Computed values

Crystal; Symmetry; Functional; Average volume per atom [Å^3/atom]
Ti-Co-Pt compound TiCo2Pt; Cmmm; MACE-MPA-0 (machine-learned potential); 13.0